crystal; case; theory; remark; result
clean copper (111) surface; "reaction [C9H16N2]* + Ru(tmm)(CO)3 → [C9H16N2]Ru(tmm)(CO)2* + CO (Ru(tmm)(CO)3 = tricarbonyl(trimethylenemethane)ruthenium) at a full inhibitor layer of 1,3-diisopropylimidazol-2-ylidene (bound by IiPr → IiPr*; 1.3 per nm²), 1.48 nm² cell, gas at 10 Pa"; transition-state theory on r2SCAN+rVV10; "not checked against measurements; from a constrained structure, not a true saddle; with estimated vibrations"; "lg(A/s⁻¹) for the forward reaction of the adsorbed reactant, T = 250 °C 12.6; lg(k/s⁻¹) for the reaction starting from the adsorbed state, 250 °C -24.9"
clean (100) surface of TiN; "MoO2Cl2 adsorbed on a full inhibitor layer of octylphosphonic acid (bound by OctPO3H2 → PC8H18O3* + ½ H2; 5.0 per nm²), 1.78 nm² cell"; r2SCAN+rVV10; -; "shortest distance from the molecule's Mo to an inhibitor's H 3.04 Å; net Bader charge on the adsorbed molecule -0.26 e"
clean tungsten (110) surface; "(tert-butylimido)tris(dimethylamido)tantalum adsorbed on a full inhibitor layer of butanethiol (bound by BuSH → C4H9S* + ½ H2; 6.1 per nm²), less one molecule per cell,, 1.48 nm² cell, gas at 10 Pa"; transition-state theory on rev-vdW-DF2//r2SCAN+rVV10; "not checked against measurements; the reference layer relaxed to a lower form; with estimated vibrations"; lg θ_eq for molecular adsorption at 250 °C, with no reactions considered -10.8
amorphous SiO2 with 4.1 OH per nm²; "reaction C10H23OSi* + H* → C10H24OSi at a full inhibitor layer of (dimethylamino)dimethyl(octyl)silane (bound by SiMe2(nOct)(NMe2) + H* → SiC10H23* + C2H7N; 2.8 per nm²), 1.45 nm² cell"; rev-vdW-DF2//r2SCAN+rVV10; "r2SCAN+rVV10 missed its lab check on layers' densities and losses; one patch of a glass that a learned potential made; the slab has a lower form"; "reaction energy to the adsorbed products 1.70 eV; E_rxn, separated final state 2.84 eV; desorption energy of the gaseous by-product 1.14 eV"
bare Ru(0001); "reaction [C8H19O3P]* + Ru(tmm)(CO)3 → [C8H19O3P]Ru(tmm)(CO)2* + CO (Ru(tmm)(CO)3 = tricarbonyl(trimethylenemethane)ruthenium) at a full inhibitor layer of octylphosphonic acid (bound by OctPO3H2 → PC8H18O3* + ½ H2; 5.7 per nm²), 1.57 nm² cell"; optB88-vdW//r2SCAN+rVV10; "not checked against measurements; a structure isn't fully relaxed; an inhibitor lifts off the surface, over an unknown barrier; from a constrained structure, not a true saddle"; "transition-state energy referenced to the reactants at infinite separation 3.60 eV; E_TS − E_IS, with the adsorbed state as initial state (IS) 4.07 eV"
clean molybdenum (110) surface; "reaction AlCl3 → AlCl2* + Cl* at a full inhibitor layer of butanethiol (bound by BuSH → C4H9S* + ½ H2; 5.9 per nm²), 1.54 nm² cell, gas at 10 Pa"; transition-state theory on optB88-vdW//r2SCAN+rVV10; "not checked against measurements; from a constrained structure, not a true saddle; other bonds change too; the inhibitors move aside, over an unknown barrier; the top may be a constrained point on the way into the layer; with estimated vibrations"; "lg(r_net / s⁻¹) per site, competing pathways excluded, T = 150 °C -27.8; lg(r_net / s⁻¹) per site, competing pathways excluded, T = 250 °C -22.4; lg(r_net / s⁻¹) per site, competing pathways excluded, T = 350 °C -18.7"
chlorinated (-111) surface of monoclinic HfO2 with terminal and bridging Cl coverages of 2.3 and 6.9 nm⁻², respectively; reaction Ru(tmm)(CO)3 → Ru(tmm)(CO)2* + CO (Ru(tmm)(CO)3 = tricarbonyl(trimethylenemethane)ruthenium), 1.31 nm² cell; r2SCAN+rVV10; "this method missed its lab check on barriers; includes the strain of a crowded layer"; "E_TS − E_IS, with the adsorbed state as initial state (IS) 1.90 eV; transition-state energy referenced to the reactants at infinite separation 1.39 eV"
F-terminated amorphous Al2O3 (7.2 F nm⁻²); reaction RuCp2 → Ru(C5H5)* + C5H5* (RuCp2 = bis(cyclopentadienyl)ruthenium), 1.11 nm² cell, gas at 10 Pa; transition-state theory on r2SCAN+rVV10; "this method missed its lab check on sticking probabilities; a lower path may exist; a structure isn't fully relaxed; one patch of a glass that a learned potential made; the slab has a lower form"; "Arrhenius activation energy at 250 °C, relative to the adsorbed state 3.17 eV; lg(A/s⁻¹) for the forward reaction of the adsorbed reactant, T = 250 °C 12.3; lg(k/s⁻¹) for the reaction starting from the adsorbed state, 250 °C -18.2; base-10 logarithm of the reverse rate coefficient in s⁻¹ at 250 °C 8.6; log10 of the one-way (forward) rate per site in s⁻¹ at 250 °C, with no reverse reaction -21.9"
β-Si3N4(0001) with 6.0 Cl and 6.0 NH per nm²; reaction HfCl4 → HfCl4 (which only trades Cl with the surface, and is left with no bond to it), 1.50 nm² cell; r2SCAN+rVV10; this method missed its lab check on barriers; "E_TS − E_IS, with the adsorbed state as initial state (IS) 1.67 eV; transition-state energy referenced to the reactants at infinite separation 1.33 eV"